DFT results

Crystal  Symmetry  Case  Functional  Result  measured
Al7Ga  No. 123  -  r2SCAN  volume 16.0 Å3/atom  -
PdSeS  No. 19  -  r2SCAN  density 5.57 g/cm3; cohesive energy per atom 3.52 eV per atom  -
MoTeO6  No. 7  -  r2SCAN  formation energy per atom -1.48 eV per atom  -
SnInCl3  No. 36  -  HSE06  calculated minimum direct band gap 2.51 eV  -
potassium tetrathioarsenate  No. 161  -  r2SCAN  formation energy per atom -1.03 eV per atom  -
Li5O2F3  No. 160  -  r2SCAN  magnetic moment per atom 0.00 μB per atom  -
HfCuCsTe3  No. 63  -  r²SCAN+rVV10  density 6.64 g/cm3; cohesive energy per atom 4.11 eV per atom  -
CaC2-type barium dioxide  -  -  HSE06  calculated minimum direct band gap 3.72 eV; density 5.66 g/cm3; E_compound − E_competing phases -205 meV atom⁻¹  density 5.43 g/cm³ (tetragonal)
HfMgY2Sb2  No. 115  -  r2SCAN  r2SCAN electron-phonon resistivity at 300 K in the lowest-resistivity direction 40.15 μΩ·cm; ratio of the largest to the smallest principal resistivity calculated with r2SCAN 2.98; phonon-limited resistivity at 77 K from the Ziman formula (r2SCAN) 9.97 μΩ·cm; r2SCAN phonon-limited TCR at 300 K 0.35 % per K; electron transport lifetime τtr at 300 K (Drude model, r2SCAN) 11.7 fs; plasma energy ħω_p (r2SCAN) 2.85 eV  -
CuTaBa3As4  No. 62  -  HSE06  magnetic moment per atom 0.00 μB per atom  -
Y4P3Se  No. 221  -  phonons alone in r²SCAN, at 300 K  electronic mean free path ℓ at T = 300 K calculated with r²SCAN 15.2 nm  -
GaGeSiP  R3m  -  HSE06  magnetic moment per atom 0.00 μB per atom  -
Ir2Tc  No. 10  -  r2SCAN  formation energy per atom -0.19 eV per atom  -
Tl4BS3I  No. 9  -  r2SCAN  volume 31.1 Å3/atom  -
K2SnB2O6  No. 166  -  HSE06, on the structure from r²SCAN, of the electrons alone, at long wavelengths  Δn (HSE06) 0.116; n_HSE06 1.655  -
trirutile-type magnesium bismuthate  -  temperature: 300  Boltzmann equation in PET-MAD, on a structure that the potential relaxed and DFT didn't  average lattice thermal conductivity at 300 K from the Boltzmann transport equation with a machine-learned potential 12.49 W/mK; lattice thermal conductivity (LTC) along the highest-LTC direction, MLFF-based BTE, 300 K 13.44 W/mK; MLIP-BTE phonon thermal conductivity at 300 K, minimised over all directions 10.58 W/mK; max-to-min anisotropy ratio of the phonon thermal conductivity at 300 K from BTE calculations with a machine-learned force field 1.27; mean phonon thermal conductivity κph at 300 K for isotopically pure material (Boltzmann transport, machine-learned force field) 12.53 W/mK; phonon ⟨Γ/ω⟩ at 300 K (MLIP, BTE) 1.3 %  -